reaction Ru(hfac)2(CO)2* → Ru(hfac)2(CO)* + CO* on Ru(0001) precovered with 12.6 Si per nm², 1.59 nm² cell, hfac: hexafluoroacetylacetonate by harmonic transition-state theory on RPBE//rev-vdW-DF2 (remark: the layer has a lower arrangement that the search missed; the surface itself rearranges; the search may have missed a lower arrangement of the layer; may be too fast, as any rise to the separated fragments isn't counted) → log10 of the reaction probability per collision from the gas (300 °C) -27.4
the reaction Mo((CH3)3CN)2(N(CH3)2)2* → Mo((CH3)3CN)(N(CH3)2)2* + (CH3)3CN* on Mo(321) precovered with 5.4 CH3 per nm², 1.67 nm² cell by harmonic transition-state theory on RPBE//rev-vdW-DF2 (remark: the barrier may be far too high, as the path may not begin at the reactant's lowest pose; the layer rearranges into a higher form than its reference, and a lower one may exist; the search may have missed a lower arrangement of the layer; no saddle was found on the path; may be too fast, as any rise to the separated fragments isn't counted) → log10 of the reaction probability per collision from the gas (300 °C, if the layer doesn't block it) -56.2